DFT results

ordered PbS₀.₂₅Se₀.₇₅ in P2₁/m, neutral S vacancy, pure-element reservoirs, 32-atom supercell
functional: DFT (r2SCAN)
formation energy: 2.46 eV

TaWO₄ in Cm, neutral W vacancy, pure-element reservoirs, 36-atom supercell
functional: PET-MAD-S 1.6 (machine-learned potential)
remark: doubtful: it includes the strain energy of another functional's geometry
formation energy: 3.60 eV

Au₈Ag in I4/mmm
functional: PET-OMat-S (machine-learned potential)
Voigt–Reuss–Hill shear modulus: 9.98 GPa
Young's modulus (Voigt–Reuss–Hill average): 29.17 GPa
c11: 145.6 GPa
c12: 114.9 GPa
c13: 124.5 GPa
c33: 135.4 GPa

(100) SrCuGaSi₂ surface in I4̄m2, thickness t = 4.3 Å
functional: DFT (r2SCAN)
mean nearest-neighbour (NN) spacing: 2.566 angstrom
film thickness t from the outermost nuclear positions: 2.661 angstrom
minimum interatomic distance: 2.366 angstrom

Ti₅Ta₃C₄ in R3m, Sc-for-Ti substitution (site 1 of 3), 1-in-20 replacement
functional: PET-OMAD-S (machine-learned potential)
energy of substitution: 0.53 eV

Ca₂WO₃F₄ in Cc
functional: DFT-PBEsol
atomic volume: 14.4 Å³ per atom

WTi₂C₂Si in P6₃/mmc, Bi-for-Si substitution, 1-in-8 replacement
functional: DFT (r2SCAN)
density of states N(E) averaged over approximately E_F ± 0.4 eV: 0.451 states/eV per atom

Ti₃VGe₄Si₄ in C2, neutral Ge vacancy (next to 3 Ge, 2 Si, 2 Ti and 3 V), 36 atoms per supercell
functional: r2SCAN+SOC
density of states N(E) averaged over approximately E_F ± 0.4 eV: 0.413 states/eV per atom